Computed values

The (010) surface of orthorhombic Ba$_{2}$TiS$_{3}$Se (space group Immm) (thickness t = 4.9 Å) was studied in HSE06, where its ionization energy equals 5.07 eV.

The (100) surface of tetragonal Fr$_{2}$TaOCl$_{5}$ (space group I4mm) (thickness t = 14.2 Å) was studied in HSE06, where its ionization energy equals 7.59 eV.

The (001) surface of tetragonal Cs$_{2}$CaF$_{4}$ (space group I4/mmm) (thickness t = 14.7 Å) was studied in HSEsol, where its ionization energy equals 7.36 eV.

The (11$\bar{2}$0) surface of hexagonal ScPo (space group P6$_{3}$/mmc) (thickness t = 8.0 Å) was studied in r2SCAN+D3(BJ), where its ionization energy equals 3.52 eV.

The (110) surface of orthorhombic CsCaBr$_{3}$ (space group Cmcm) (thickness t = 12.4 Å) was studied in PBEsol, where its ionization energy equals 6.36 eV.

Within LDA, the (100) surface of tetragonal KCaAs (space group P4/nmm) (thickness t = 10.1 Å) is found to have an ionization energy of 3.45 eV.

The (010) surface plane of Cd5SSeTe3 (space group Cm) (t_film = 6.7 Å) was studied in HISS, where its ionization energy equals 6.23 eV.

The (010) surface of monoclinic In$_{5}$NP$_{3}$As (space group Cm) (thickness t = 8.1 Å) was studied in MS1, where its ionization energy equals 5.36 eV.

The (010) surface of monoclinic InGa$_{2}$As$_{2}$Sb (space group Cm) (thickness t = 6.3 Å) was studied in r2SCAN, where its ionization energy equals 5.10 eV.

The (010) surface of CsC (space group Pnma) (9.8 Å film) was studied in vdW-DF2 (remark: doubtful: the cells may differ in a second way, such as a distortion that only some of them made, so their differences needn't come from the stated change), where its ionization energy equals 3.26 eV.

Within PBEsol+D3, the (001) surface of orthorhombic Al$_{2}$GeO$_{5}$ (space group Cmcm) (thickness t = 14.2 Å) is found to have an ionization energy of 8.01 eV.

The (110) surface of cubic TiRhAs (space group F$\bar{4}$3m) (thickness t = 10.3 Å) was studied in PBEsol, where its ionization energy equals 4.18 eV.

Within optB86b-vdW, a sheet of rhombohedral GeP (space group R$\bar{3}$m) (4-layer-thick film) is found to have an ionization energy of 4.97 eV.

A two-dimensional structure of AlCl3 (space group R-3) (4-layer-thick film) was studied in rVV10, where its ionization energy equals 7.99 eV.

The (100) surface of orthorhombic HgSe (space group Pmmn) (thickness t = 10.8 Å) was studied in PBEsol, where its ionization energy equals 5.49 eV. As measured, HgSe (F-43m) has an ionisation energy of 5.8 eV (photoelectric threshold).

A sheet of ZrOTe (space group P4/nmm) (1 layer) was studied in mTASK, where its ionization energy equals 5.32 eV.